Computed values

Task: estimate the harmonic transition-state theory on RPBE//rev-vdW-DF2 result for the reaction Ta(N(CH3)2)5* → Ta(N(CH3)2)4* + N(CH3)2* on N-terminated ε-TaN(10-11) (remark: no saddle, as the path falls straight to the products).
Answer: log10 of the backward rate constant in s⁻¹ (300 °C, per site at unit coverages) -12.7 and log10 of the reaction probability per collision from the gas (300 °C) -16.5

Task: estimate the harmonic transition-state theory on RPBE//rev-vdW-DF2 result for the reaction Al(CH3)2(Cp)* → Al(CH3)(Cp)* + CH3* on Al-terminated θ-CuAl2(001) (remark: a bond is so stretched that an adsorbate may be little more than its pieces).
Answer: log10 of the backward rate constant in s⁻¹ (300 °C, per site at unit coverages) 6.3

Q: What does harmonic transition-state theory on r²SCAN+rVV10//rev-vdW-DF2 give for MoO(CH3)Cl3(ads) → MoOCl3(ads) + CH3(ads) on Mo(110) (remark: the same calculation in rev-vdW-DF2 missed its lab check on barriers; a lower path, on which other bonds change too, may exist; a reactant or product has no intact minimum)?
A: The log10 of the backward rate constant in s⁻¹ (300 °C, per site at unit coverages) is -4.7.

Task: estimate the harmonic transition-state theory on RPBE//rev-vdW-DF2 result for the reaction Al(iPr-amd)Cl2* → Al(iPr-amd)Cl* + Cl* on Al/Co-terminated CoAl(110) (iPr-amd: N,N'-diisopropylacetamidinate) (remark: the program warned about an electronic state).
Answer: log10 of the backward rate constant in s⁻¹ (300 °C, per site at unit coverages) -2.5

Task: estimate the harmonic transition-state theory on RPBE//rev-vdW-DF2 result for the reaction Al(CH3CH(CH2)CH3)2(dmap)* → Al(CH3CH(CH2)CH3)(dmap)* + CH3CH(CH2)CH3* on Al/Ni-terminated NiAl(110) (dmap: 1-dimethylamino-2-propoxide).
Answer: log10 of the backward rate constant in s⁻¹ (300 °C, per site at unit coverages) 5.3 and log10 of the reaction probability per collision from the gas (300 °C) -15.3

Q: What does harmonic transition-state theory on RPBE//rev-vdW-DF2 give for the reaction AlI3* → AlI2* + I* on Al/Rh-terminated RhAl(110) (remark: a pose with a barely broken bond is lower; it probably has a faster way to split; no saddle, as the path falls straight to the products)?
A: The log10 of the backward rate constant in s⁻¹ (300 °C, per site at unit coverages) is 8.6.

Q: What does harmonic transition-state theory on RPBE//rev-vdW-DF2 give for the reaction Ti(CH3)(Cp)* → Ti(CH3)* + (Cp)* on Si-terminated C54-TiSi2(111) (remark: the surface itself rearranges)?
A: The log10 of the backward rate constant in s⁻¹ (300 °C, per site at unit coverages) is 5.2.

Q: What does harmonic transition-state theory on r²SCAN+rVV10//rev-vdW-DF2 give for the reaction Ti(C2H5)Cl3* + H* → TiCl3* + C2H6* on Al-terminated γ-TiAl(110) (remark: the same calculation in rev-vdW-DF2 missed its lab check on barriers; the energy of spin polarization is rev-vdW-DF2's; a much lower path may exist; the slab's lower magnetic state isn't used)?
A: The log10 of the backward rate constant in s⁻¹ (300 °C, per site at unit coverages) is 2.0.

Task: estimate the harmonic transition-state theory on RPBE//rev-vdW-DF2 result for SiF3CH3* → CH3* + SiF3* over the Si-terminated (011) facet of PtSi (b < a < c).
Answer: log10 of the backward rate constant in s⁻¹ (300 °C, per site at unit coverages) -13.4 and log10 of the reaction probability per collision from the gas (300 °C) -22.3

Q: What does harmonic transition-state theory on rev-vdW-DF2 give for the Langmuir–Hinshelwood reaction between NH3* and I* giving NH2* and HI* on Si-terminated TiSi(210) (axis convention b < c < a) (remark: this method missed its lab check on barriers)?
A: The log10 of the backward rate constant in s⁻¹ (300 °C, per site at unit coverages) is 11.0.

Task: estimate the harmonic transition-state theory on rev-vdW-DF2 result for dissociation of adsorbed SiFCH3 into SiCH3* and F* on Si-terminated t-WSi2(112) (tetragonal) (remark: this method missed its lab check on barriers; the surface itself rearranges; a lower minimum than the products' lies just after the saddle).
Answer: log10 of the backward rate constant in s⁻¹ (300 °C, per site at unit coverages) 4.1

Q: What does harmonic transition-state theory on r²SCAN+rVV10//rev-vdW-DF2 give for surface decomposition of Al(CH3O)I* to Al(CH3O)* + I* on the Al termination of Al3Ta(110) (remark: the same calculation in rev-vdW-DF2 missed its lab check on barriers; the surface itself rearranges; a lower minimum than the products' lies just after the saddle)?
A: The log10 of the backward rate constant in s⁻¹ (300 °C, per site at unit coverages) is 10.1.